Simulation summary

tetragonal Gd₄AsSe₃ [I4/mmm] by DFT (r2SCAN) → E_form -2.0 eV per atom
orthorhombic Sm₂Ru₃Ga₅ [Ibam] by DFT (r2SCAN) → V/N 18 Å³/atom
monoclinic SbB₃O₆ [C2] by DFT (r2SCAN) (remark: without LO-TO splitting) → highest Γ-point phonon frequency 1480 cm-1
wurtzite-derived ZnSiN₂ by an optimally tuned hybrid (PBE-based, with a spin-orbit correction) → min. direct gap minus E_g (optimally tuned hybrid DFT) 0.30 eV